First-principles data

AlLa4SiNO8 (space group P2_1/c); r²SCAN; calculated smallest valence-to-conduction band gap at the same k-point 4.154 eV
Au4Pt2Ca (space group I4/mmm), under uniaxial strain of +2.4% in the [110] direction, other dimensions fixed; HISS; N(E) within ~0.2 eV of EF 0.296 states/eV per atom